Compound  Case  Functional  r_rms (ionized orbital, vertical ionization) [Å]
gaseous NbF5(PMe3)  name: pentafluoro(trimethylphosphine)niobium  ωB97M-V//ωB97X-D3(BJ)  1.9